First-principles data

| Crystal | Theory | Remark | Result |
|---|---|---|---|
| CH3C(O)NCH2* → CH3C(O)NCH* + H* on Ru(0001) | harmonic transition-state theory on r2SCAN+rVV10//rev-vdW-DF2 | the same calculation in rev-vdW-DF2 missed its lab check on barriers | log10 k_fwd (s⁻¹) at 200 °C 9.6; log10 k_fwd (s⁻¹) at 300 °C 10.2; log10 k_fwd (s⁻¹) at 400 °C 10.7; log10 of the reverse rate constant in s⁻¹ at 300 °C, per site at unit coverages 8.3; log₁₀ of the surface reaction probability per collision from the gas phase at 300 °C 0.0 |
| surface step C2H5* + O* → CH3CH* + OH* on the (111) face of molybdenum | harmonic transition-state theory on rev-vdW-DF2 | this method missed its lab check on barriers | log₁₀(k_1/s⁻¹), forward step, per site with θ = 1 for each adsorbed reactant, T = 200 °C 2.1; log₁₀(k_1/s⁻¹), forward step, per site with θ = 1 for each adsorbed reactant, T = 300 °C 4.1; log₁₀(k_1/s⁻¹), forward step, per site with θ = 1 for each adsorbed reactant, T = 400 °C 5.4; log10 of the reverse rate constant in s⁻¹ at 300 °C, per site at unit coverages 8.5 |